First-principles data

Compound & Space group & Method & Result \\
\hline
GaNOSn & #29 & r2SCAN+rVV10 & field gradient Vzz (O) -8.16 ×10²¹ V/m²; field gradient's asymmetry (O) 0.33; quadrupole coupling size (O) 5.05 MHz; highest NQR line (O) 1.49 MHz; field gradient Vzz (N) -1.11 ×10²¹ V/m²; field gradient's asymmetry (N) 0.22 \\
AuBaSb & #109 & r2SCAN+rVV10 & states at the Fermi level per eV per atom of its element (Ba 5d) 0.022; states at the Fermi level per eV per atom of its element (Au 5d) 0.015; states at the Fermi level per eV per atom of its element (Sb 5s) 0.001; states at the Fermi level per eV per atom of its element (Sb 5p) 0.059 \\